Simulation summary

1. Na2ScPSe2S2 [P2/m]: PET-MAD-S 1.6 (machine-learned potential) formation energy -1.17 eV/atom